the gas-phase electron-impact ion-pair formation Ge(O)H2 + e⁻ → GeH2⁺ (weakly bound complex) + O⁻ + e⁻ was studied in PBE0-D3(BJ)//ωB97X-D3(BJ) (remark: not checked against measurements), where its thermodynamic threshold (T = 0 K) equals 11.87 eV.
Within ωB97M-V//ωB97X-D3(BJ), the gas-phase dissociative ionization e⁻ + CuCp(thf) → CuCp⁺ + THF + 2 e⁻ (thf: tetrahydrofuran) (remark: not checked against measurements) is found to have a thermodynamic threshold (T = 0 K) of 8.56 eV.
Within r²SCAN-D4//ωB97X-D3(BJ), the gas-phase dissociative ionization e⁻ + Ge(tBu)Cl3 → GeCl3⁺ + tBu + 2 e⁻ (remark: not checked against measurements) is found to have a thermodynamic threshold (T = 0 K) of 11.36 eV.
Within PBE0-D3(BJ)//ωB97X-D3(BJ), the gas-phase dissociative electron attachment e⁻ + SiEtF3 → SiEtF2 + F⁻ (remark: not checked against measurements) is found to have a thermodynamic threshold (T = 0 K) of 3.54 eV.
the gas-phase dissociative electron attachment e⁻ + IrCp(CO)(PMe3) → IrCp(CO)⁻ + PMe3 was studied in r²SCAN-D4//ωB97X-D3(BJ) (remark: not checked against measurements), where its thermodynamic threshold (T = 0 K) equals 1.50 eV.
dissociative electron attachment to gas-phase In(OH) giving OH⁻ and In was studied in ωB97M-V//ωB97X-D3(BJ) (remark: not checked against measurements), where its thermodynamic threshold (T = 0 K) equals 2.29 eV.
Within r²SCAN-D4//ωB97X-D3(BJ), the gas-phase ion-pair formation e⁻ + InCl(NMe2)2 → InCl(NMe2)⁺ (as loosely held pieces) + NMe2⁻ + e⁻ (remark: not checked against measurements) is found to have a thermodynamic threshold (T = 0 K) of 7.03 eV.
the gas-phase ion-pair formation e⁻ + disilazane → SiH3NH⁺ (rearranged) + SiH3⁻ + e⁻ was studied in r²SCAN-D4//ωB97X-D3(BJ) (remark: not checked against measurements), where its thermodynamic threshold (T = 0 K) equals 9.04 eV.
Within CCSD(T)//ωB97X-D3(BJ), dissociative electron attachment to gas-phase BF(NH3) giving B(NH3)⁻ (a weakly bound complex of fragments) + F (remark: not checked against measurements) is found to have a thermodynamic threshold (T = 0 K) of 3.64 eV.
dissociative electron attachment to gas-phase C2Cl4 yielding CCl2⁻ + CCl2 (parent molecule: tetrachloroethylene) was studied in r²SCAN-D4//ωB97X-D3(BJ) (remark: not checked against measurements), where its thermodynamic threshold (T = 0 K) equals 3.11 eV.
Within PBE0-D3(BJ)//ωB97X-D3(BJ), the gas-phase dissociative electron attachment e⁻ + MgCl(OH) → Mg(OH) + Cl⁻ (remark: not checked against measurements) is found to have a thermodynamic threshold (T = 0 K) of 1.14 eV.
Within ωB97M-V//ωB97X-D3(BJ), the gas-phase dissociative electron attachment e⁻ + HfCl2(NMe2)2 → HfCl2(NMe2)⁻ + NMe2 (remark: not checked against measurements) is found to have a thermodynamic threshold (T = 0 K) of 3.30 eV.
the reaction BO(OH)(g) + e⁻ → B(OH)⁺(g) + O(g) + 2e⁻ was studied in PBE0-D3(BJ)//ωB97X-D3(BJ) (remark: not checked against measurements), where its thermodynamic threshold (T = 0 K) equals 17.20 eV.
Within CCSD(T)//ωB97X-D3(BJ), the Fe⁺ + O⁻ ion-pair channel in gas-phase electron–FeO collisions (remark: not checked against measurements; some of this molecule's thresholds have a large triples correction; a ground state's spin is unsure) is found to have a thermodynamic threshold (T = 0 K) of 10.54 eV.
Within PBE0-D3(BJ)//ωB97X-D3(BJ), the gas-phase ion-pair formation e⁻ + c-C5F8 → C5F7⁺ (SMILES F[C]1C(F)=C(F)C(F)(F)C1(F)F) + F⁻ + e⁻ (parent molecule: octafluorocyclopentene) (remark: not checked against measurements) is found to have a thermodynamic threshold (T = 0 K) of 9.73 eV.
Within ωB97M-V//ωB97X-D3(BJ), the gas-phase dissociative ionization e⁻ + CF2=CFCH=CH2 → CH2CCFCF2 + H⁺ + 2 e⁻ (parent molecule: 1,1,2-trifluoro-1,3-butadiene) is found to have a thermodynamic threshold (T = 0 K) of 17.90 eV.
the ionizing collision of an electron with a free MoO2(NH2) molecule producing MoO(NH2) + O⁺ + 2e was studied in CCSD(T)//ωB97X-D3(BJ) (remark: not checked against measurements; a large triples correction), where its thermodynamic threshold (T = 0 K) equals 20.19 eV.
Within CCSD(T)//ωB97X-D3(BJ), the gas-phase dissociative ionization e⁻ + Ni(CNMe) → Ni + CNMe⁺ + 2 e⁻ (CNMe: methyl isocyanide) (remark: not checked against measurements; some of this molecule's thresholds have a large triples correction) is found to have a thermodynamic threshold (T = 0 K) of 13.25 eV.
the gas-phase dissociative electron attachment e⁻ + CuCp(C2Me2) → Cu(C2Me2) + Cp⁻ (C2Me2: 2-butyne) was studied in r²SCAN-D4//ωB97X-D3(BJ) (remark: not checked against measurements), where its thermodynamic threshold (T = 0 K) equals 1.94 eV.
the AgCl⁻ + C2H4 channel of dissociative attachment to AgCl(C2H4) in the gas phase was studied in r²SCAN-D4//ωB97X-D3(BJ) (remark: not checked against measurements), where its thermodynamic threshold (T = 0 K) equals -0.33 eV.
dissociative electron capture by gaseous MgH(OH) to give Mg(OH) + H⁻ was studied in B2GP-PLYP-D3(BJ)//ωB97X-D3(BJ) (remark: not checked against measurements), where its thermodynamic threshold (T = 0 K) equals 2.35 eV.
SiF⁻ formation by electron attachment to gas-phase SiF2 with loss of a neutral fluorine atom was studied in B2GP-PLYP-D3(BJ)//ωB97X-D3(BJ) (remark: not checked against measurements), where its thermodynamic threshold (T = 0 K) equals 5.78 eV.
the gas-phase ion-pair formation e⁻ + TaEtCl3 → TaCl3⁻ + C2H5⁺ + e⁻ was studied in B2GP-PLYP-D3(BJ)//ωB97X-D3(BJ) (remark: not checked against measurements; a ground state's spin is unsure), where its thermodynamic threshold (T = 0 K) equals 9.60 eV.
the gas-phase dissociative ionization e⁻ + ICN → CI⁺ + N + 2 e⁻ (parent molecule: cyanogen iodide) was studied in PBE0-D3(BJ)//ωB97X-D3(BJ), where its thermodynamic threshold (T = 0 K) equals 16.94 eV.